First-principles data

With hybrid DFT (HSE06), we obtain for Fe5CoPd2Ni2 (P4/mmm) (remark: doubtful: it includes the strain energy of another functional's geometry) a heat of formation of -0.21 eV/atom.
Calculations on orthorhombic GaInPd$_4$ScZn (Immm) with DFT (LDA) (remark: doubtful: it includes the strain energy of another functional's geometry) yield a heat of formation of -0.67 eV/atom.
Calculations on trigonal CoNbTe$_2$ (P3m1) with rVV10 yield a heat of formation of -0.37 eV/atom.
Calculations on tetragonal AgAuHf (P4/nmm) with DFT (PBEsol) yield a heat of formation of -0.33 eV/atom.
Calculations on Bi2Te2Se (P21/m) with optB86b-vdW (remark: doubtful: it includes the strain energy of another functional's geometry) yield a heat of formation of -0.20 eV/atom. In the lab, Bi2Te2Se (R-3m) shows a formation enthalpy of -112 kJ/mol, or -0.232 eV/atom.
Calculations on orthorhombic As$_2$NbRh (Pnma) with r2SCAN+SOC yield a heat of formation of -0.66 eV/atom.
Calculations on hexagonal ordered Zr$_{0.5}$Ti$_{0.5}$B$_2$ (P6/mmm) with DFT (r2SCAN) yield a heat of formation of -1.08 eV/atom.
With MACE-MPA-0 (machine-learned potential), we obtain for hexagonal Al$_3$Mg$_3$PdSn$_2$ (P$\bar{6}$2m) a heat of formation of -0.27 eV/atom.
With DFT (r2SCAN), we obtain for hexagonal Ga$_3$GePd$_2$Y$_3$ (P$\bar{6}$2m) a heat of formation of -0.83 eV/atom.
Calculations on an isolated sheet of rhombohedral AlInSe$_3$ (R3m) (1 layer) with rVV10 yield a heat of formation of -0.57 eV/atom.
Calculations on trigonal InMg$_2$Y$_3$ (P$\bar{3}$m1) with optB86b-vdW (remark: doubtful: it includes the strain energy of another functional's geometry) yield a heat of formation of -0.28 eV/atom.
With DFT (r2SCAN), we obtain for monoclinic AgAsBi$_2$Si$_2$ (Cc) a heat of formation of 0.28 eV/atom.